Computed values

With GGA-PBEsol, we obtain for Pd3Ca2Ge (R-3m) (r2SCAN-relaxed structure) a ballistic-limit conductance per cross-sectional area, current crossing the (0001) plane of 0.495 ×10¹⁵ S/m², a ballistic-limit conductance per cross-sectional area, current crossing the (10-10) plane of 0.315 ×10¹⁵ S/m², a ballistic-limit conductance per cross-sectional area, current crossing the (11-20) plane of 0.317 ×10¹⁵ S/m² and a ballistic-limit conductance per cross-sectional area, current crossing the (10-11) plane of 0.337 ×10¹⁵ S/m². Calculations on an interstitial O2 molecule in amorphous In-Zn oxide (In:Zn = 1:3) (at a site beside a void where it rests at charge 0 as a triplet O2 molecule, with O bonded to no metal, and O bonded to Zn at 2.30 Å) with DD-PBE0 (remark: a learned potential made the glass; not checked against measurements, and a related check on crystals missed; one site in one model) yield a correlation energy U including structural relaxation of 0.26 eV. With HSE06-D3(BJ)//r²SCAN+rVV10, we obtain for the reaction Ge2H6(g) → GeH3* + GeH3* (dissociative adsorption) at the two atoms of one dimer (bare Si and bare Si) on otherwise H-covered Si(001)-2×1, with one As atom just under the site (2.36 nm² cell) (remark: not checked against measurements; its electronic state is in doubt) an energy change on going from the separated reactants to the product of -1.89 eV. Calculations on the gas-phase dissociation Mg(NMe2) → Mg + NMe2 with ωB97M-V//ωB97X-D3(BJ) (remark: not checked against measurements) yield a 0 K bond dissociation energy of 1.03 eV. Calculations on the etch reaction InF3(s) + 2 HI(g) → InFI2(g) + 2 HF(g) of bulk crystalline InF3 (R-3c) with r²SCAN+rVV10 yield an overall reaction energy per atom removed of 1.66 eV. Calculations on the reaction CH2(SiCl3)2(g) + e⁻ → SiCl3CHSiCl3⁻(g) + H(g) (parent molecule: bis(trichlorosilyl)methane) with CCSD(T)//ωB97X-D3(BJ) (remark: not checked against measurements) yield a reaction threshold energy from thermochemistry at 0 K of 0.78 eV. Calculations on a 3-atom Cu cluster on α-cristobalite SiO2(101) with 4.9 single silanols per nm² (lowest form found, unreacted with the surface) with r²SCAN+rVV10 (remark: this method missed its lab check; may include a change of the surface itself) yield an energy released per atom when isolated adatoms aggregate into the cluster (positive if exothermic) of 1.22 eV, a detachment energy of one atom to an isolated adatom of 1.38 eV, an E_f/atom, referenced to the bulk metal of 2.23 eV and a binding energy per atom relative to free atoms (positive = bound) of 1.90 eV. Calculations on a substrate-free HfO2 film with a thickness of 8 cation layers, cut parallel to the (110) plane of the polar Pca21 crystal (polar c direction, ε_∥ = -3% (biaxial), both faces bare) with r²SCAN+rVV10 (remark: not checked against measurements; it may have no barrier to the lower form; only metastable) yield a layer-averaged bond length for cation layer 1 (layer 1 outermost, both faces averaged) of 2.046 Å, a layer-averaged bond length for cation layer 2 (layer 1 outermost, both faces averaged) of 2.101 Å, a layer-averaged bond length for cation layer 3 (layer 1 outermost, both faces averaged) of 2.105 Å and a layer-averaged bond length for cation layer 4 (layer 1 outermost, both faces averaged) of 2.107 Å. Calculations on the reaction SiH3CH3(g) → SiH2CH3* + H* (dissociative adsorption) at the two atoms of one dimer (bare Si and bare Si) on clean Si(001)-2×1, with one Ge atom just under the site (2.36 nm² cell) with transition-state theory on rev-vdW-DF2//r²SCAN+rVV10 (remark: r2SCAN+rVV10 missed its lab check on barriers) yield a lg(r/s⁻¹) per free surface site, gas → TS, 1 Torr, 400 °C of 2.6, a lg(r/s⁻¹) per free surface site, gas → TS, 1 Torr, 600 °C of 2.4, a lg(r/s⁻¹) per free surface site, gas → TS, 1 Torr, 800 °C of 2.4, a lg(r/s⁻¹) per free surface site, gas → TS, 1 Torr, 1000 °C of 2.4, a base-10 logarithm of the rate constant (s⁻¹) at 400 °C, with the adsorbed state as the initial state of 9.5 and a base-10 logarithm of the rate constant (s⁻¹) at 600 °C, with the adsorbed state as the initial state of 10.2. Calculations on the gas-phase dissociative electron attachment e⁻ + ZnCl(dmp) → Zn(dmp) + Cl⁻ (dmp: 3-dimethylaminopropyl) with ωB97M-V//ωB97X-D3(BJ) (remark: not checked against measurements) yield a reaction threshold energy from thermochemistry at 0 K of 1.36 eV. With LAK on r²SCAN geometries, we obtain for an O atom (bonded to 1 Ga and 3 Zn; 2.84 Å from the defect) at an O vacancy holding one H (charge -1; as H on metal; the missing O was bonded to 1 Ga and 3 Zn; nearest metals Zn at 2.0 Å, Ga at 2.0 Å, In at 2.1 Å, Zn at 2.8 Å and Ga at 2.9 Å) in amorphous InGaZnO4 (cooled at 3 K/ps) (remark: such values missed their lab check; a learned potential made the glass; metals trap two of the electrons, and in HSE06 such forms are almost never as stable as charge +1) an oxygen-17 quadrupolar coupling C_Q of -2.08 MHz. Calculations on CCCCC(ads) → CCC(ads) + C2(ads) on TaSi2(10-12) with Si termination with harmonic transition-state theory on r²SCAN+rVV10//rev-vdW-DF2 (remark: the same calculation in rev-vdW-DF2 missed its lab check on barriers; the surface itself rearranges) yield a decadic logarithm of the forward rate coefficient in s⁻¹ at 200 °C of 4.6, a decadic logarithm of the forward rate coefficient in s⁻¹ at 300 °C of 6.2, a decadic logarithm of the forward rate coefficient in s⁻¹ at 400 °C of 7.3 and a log10 of the backward rate constant in site⁻¹ s⁻¹ at 300 °C and unit coverages of 2.5. Calculations on Zn,O-codoped wurtzite Al0.75Sc0.25N with 8.33% of the cation sites occupied by Zn and 8.33% of the anion sites by O (unstressed, one Al32Sc12Zn4N44O4 SQS, +P to −P along the lowest unconstrained path located, 48 f.u. switched) with LDA (remark: not checked against measurements) yield a polarization switching barrier of 80.0 meV per formula unit. With HSE06 on r²SCAN geometries, we obtain for an O atom (bonded to 4 Zn; 3.74 Å from the defect) at an O vacancy (charge +2; the missing O was bonded to 4 Zn; nearest metals Zn at 2.4 Å, Zn at 2.5 Å, Zn at 2.5 Å, Zn at 2.7 Å and Zn at 3.6 Å) in amorphous Ga-Zn oxide (Ga:Zn = 1:5) (remark: such values missed their lab check; a learned potential made the glass) an oxygen-17 quadrupolar coupling C_Q of 2.88 MHz. Calculations on Cl on O's site in amorphous In-Ga-Zn oxide (In:Ga:Zn = 3:1:1) (at an O site originally bonded to Ga at 1.83 Å, In at 2.07 Å, In at 2.20 Å) with HSE (remark: a learned potential made the glass; not checked against measurements; one site in one model) yield an energy of reaction of ½Cl2 with the oxygen vacancy of charge 0 to give a filled site of charge +1 (Fermi level at the bottom of the conduction band, negative if energetically favourable) of -1.19 eV and an energy of reaction of ½Cl2 with the oxygen vacancy of charge +2 to give a filled site of charge +1 (Fermi level at the bottom of the conduction band, negative if energetically favourable) of -1.33 eV. With scalar-relativistic ωB97M-V, we obtain for an isolated pair of neutral Tc and Pt atoms (lowest electronic state found, relative to the separate atoms) (remark: not checked against measurements) an interatomic potential at 0.4 Å of 7634.2 eV, an interatomic potential at 0.45 Å of 5306.1 eV, an interatomic potential at 0.5 Å of 3764.7 eV, an interatomic potential at 0.6 Å of 2044.8 eV, an interatomic potential at 0.7 Å of 1179.9 eV and an interatomic potential at 0.8 Å of 691.1 eV. Calculations on the gas-phase reaction Rh(acac)(cod) → Rh(acac) + cod (acac: acetylacetonato, cod: 1,5-cyclooctadiene) with ωB97M(2)//PBE0-D3(BJ) (remark: not checked against measurements; a ground state's spin is unsure) yield a ΔH_diss(298 K) of the bond of 401.9 kJ mol⁻¹. Calculations on the aqueous cleavage of the Si-N bond of Si(NH2)2F-N(SiH3)2 (a cluster model of silicon nitride) by water (3 further explicit waters, in pure water, associative path) with PBE0-D3(BJ)/SMD//B3LYP-D4 (remark: this method missed its lab check) yield a Gibbs energy of the fourth transition state relative to the separated reactants (Si-O forms and H transfer, 25 °C) of 35.1 kJ/mol, a G(INT4, adduct) − G(separated reactants) at 25 °C of -40.5 kJ mol⁻¹, a ΔG for forming the fifth intermediate, an adduct, from the separate reactants at 25 °C of 21.7 kJ mol⁻¹, a Gibbs energy of the sixth transition state relative to the separated reactants (H transfer, 25 °C) of 26.6 kJ/mol, a Gibbs free energy of intermediate 6 (adduct) relative to the separated reactants at 25 °C of 25.2 kJ mol⁻¹ and a G(product complex) − G(separated reactants) at 25 °C of -43.5 kJ mol⁻¹. With CCSD(T)//ωB97X-D3(BJ), we obtain for the gas-phase dissociation BMe3(PH3) → BMe2(PH3) + CH3 (remark: not checked against measurements) a 0 K bond dissociation energy of 3.58 eV. With DD-PBE0 on r²SCAN+rVV10 geometries, we obtain for rutile-structured TiO2 with Ti-site co-substitution of 1 La and 1 P per 8-f.u. supercell (energetically preferred among sampled configurations, mechanically free, P1 structure) (remark: not checked against measurements; the rutile cell is partly reconstructed) a theoretical band gap of 4.61 eV. Calculations on Cl substituting for Co at the coincidence interface of Si-terminated CoSi2(111) with Ta-terminated WC-type TaN(0001) (solute coverage 1 atom per 0.86 nm², 7:12 coincidence cell, 10.9° rotation, TaN strained -2.2% and -2.2%) with r²SCAN (remark: not checked against measurements; an idealized interface, with no sites tried inside the TaN; the solute relaxes over 1 Å off that site) yield a min E_seg vs. substitutional solute in bulk CoSi2 (E_seg < 0: segregation favored) of -0.41 eV. With r²SCAN, we obtain for an O atom (bonded to 3 In and 1 Zn; 3.50 Å from the defect) at interstitial H (charge -1; as a hydroxyl; nearest metals In at 2.6 Å, In at 2.6 Å, In at 2.6 Å, In at 2.7 Å and In at 3.4 Å) in amorphous indium gallium zinc oxide with an atomic ratio of In:Ga:Zn = 10:1:1 (remark: such values missed their lab check; a learned potential made the glass; it may ionize in a larger cell; metals trap two of the electrons, and in HSE06 such forms are almost never as stable as charge +1) an oxygen-17 quadrupolar coupling C_Q of 1.88 MHz and a η (EFG) of 0.49. Calculations on an ordered monolayer of the alkyne C20H38 (R-C≡CH → RCC* + ½ H2, R = octadecyl) on pristine Cu(111) (5.21 × 10¹⁴ molecules/cm², 2 per cell) with rev-vdW-DF2 (remark: not checked against measurements) yield a monolayer formation energy per molecule from the uncoated substrate and the vapor (negative values favorable) of -2.12 eV, a reaction energy per unit area relative to the uncoated surface and gas-phase molecules (negative = favorable) of -11.1 eV/nm² and a work function of the bare surface of 5.07 eV. Calculations on B2 PdAl (Pm-3m) ((110) top surface, current in that plane and perpendicular to [001], single crystal with fully diffuse surfaces) with r²SCAN + a Boltzmann size-effect model (remark: not checked against measurements; its bulk resistivity comes from a calculation that missed its lab check) yield a 295 K resistivity of a square nanowire, 5 nm × 5 nm cross-section of 25.4 micro-ohm cm, a 295 K resistivity of a square nanowire, 10 nm × 10 nm cross-section of 16.4 micro-ohm cm and a 295 K resistivity of a square nanowire, 20 nm × 20 nm cross-section of 11.8 micro-ohm cm.